Computed values

Crystal & Space group & Case & Theory & Remark & Surface energy γ [J m⁻²] \\
\hline
zinc tantalum oxide (Zn₃Ta₂O₈) & C2/c, monoclinic & (0 1 0) surface & DFT-r2SCAN & - & 0.95 \\
Ba2Zr7O16 & R-3 & (11-23) surface & DFT-r2SCAN & - & 0.84 \\
NaAg23S8F8 & P1 & (010) surface & DFT-r2SCAN & may be polar & 0.33 \\
(1 0 1) Hg₂GeTe₄ surface & I4̄2m, tetragonal & - & r2SCAN+rVV10 & - & 0.28 \\
Zr₂Ga₃ intermetallic & Fdd2, orthorhombic & (1 3 1) surface & DFT-r2SCAN & - & 1.81 \\
(1 0 0) chalcopyrite SnCdAs₂ surface & I4̄2d, tetragonal & - & DFT-r2SCAN & - & 0.61 \\
niobium telluride (Nb₃Te₄) & P6₃/m, hexagonal & (213̄0) surface & DFT-r2SCAN & - & 0.61 \\
(0 0 1) CdCuAgSiS₄ surface & I4̄, tetragonal & - & DFT-r2SCAN & may be polar & 1.15 \\